compound & symmetry & method & result \\
\hline
HfGeO4 & I-4m2 & WC & Voigt–Reuss–Hill shear modulus 53.75 GPa; isotropic Young's modulus in the Voigt–Reuss–Hill (VRH) scheme 146.3 GPa; elastic stiffness coefficient c11 314.5 GPa; elastic stiffness coefficient c12 95.55 GPa; elastic stiffness coefficient c13 133.3 GPa \\
NaLaTi2O6 & P4/mmm & MACE-MPA-0 (machine-learned potential) & Voigt–Reuss–Hill shear modulus 95.52 GPa; isotropic Young's modulus in the Voigt–Reuss–Hill (VRH) scheme 245.3 GPa; elastic stiffness coefficient c11 330.8 GPa; elastic stiffness coefficient c12 100.6 GPa; elastic stiffness coefficient c13 130.3 GPa; elastic stiffness coefficient c33 319.3 GPa \\